{"formula": "BaCaPt2Sn2", "sg": "P-3m1", "xc": "r2SCAN meta-GGA", "wavelength of the dip in reflectivity [nm]": 600, "R at the reflectance dip [%]": 40}
{"formula": "YPt₂Zn₄", "sg": "P4₂/mnm", "xc": "r2SCAN meta-GGA", "cell volume per atom [Å3/atom]": 17}
{"formula": "MnAlSi", "sg": "I4mm", "xc": "r2SCAN meta-GGA", "formation energy from the elements [eV/atom]": -0.3}
{"formula": "PdGeF₆", "sg": "R3̄", "xc": "r2SCAN shifted to the HSE06 gap", "E_onset (direct absorption, α = 1/μm) [eV]": 4.38, "calculated E_onset − Eg [eV]": 0.05, "E_onset (direct absorption, α = 10/μm) [eV]": 5.29, "coefficient of direct absorption for 589 nm light [per μm]": 0.00, "ideal PCE at 0.5 μm absorber thickness (direct transitions only) [%]": 0.0}